tungsten diarsenide (WAs2) (C2/m), ruthenium-for-tungsten substitution (Ru_W), 1 out of 12 by PET-MAD-S 1.6 (machine-learned potential) => ΔE_sub -0.04 eV
YSc6InN8 (C2/m), Si substituting for N (next to 4 Sc and 2 Y), 1 in 16 by OFR2 (remark: doubtful: it includes the strain energy of another functional's geometry) => ΔE_sub 7.31 eV
MgPtTe (F-43m), selenium-for-tellurium substitution (Se_Te), 1 out of 8 by r2SCAN => ΔE_sub 0.29 eV
argutite (germania), phosphorus-for-germanium substitution (P_Ge), 1 out of 16 by r2SCAN+D3(BJ) => ΔE_sub 1.95 eV
Sn2Sr (P-3m1), gallium-for-tin substitution (Ga_Sn), 1 out of 18 by PET-MAD-S 1.6 (machine-learned potential) => ΔE_sub -0.01 eV
LaPd6Bi (P4/mmm), Si substituting for Bi, 1 in 4 by HSE06 => ΔE_sub -0.04 eV
Al5Au7 (C2/m), palladium-for-gold substitution (Pd_Au) (next to 4 Al and 9 Au), 1 out of 21 by LDA (remark: doubtful: it includes the strain energy of another functional's geometry) => ΔE_sub -0.87 eV
stannite-type Cu2SiTe4Zn, tin-for-zinc substitution (Sn_Zn), 1 out of 4 by r2SCAN => ΔE_sub 1.79 eV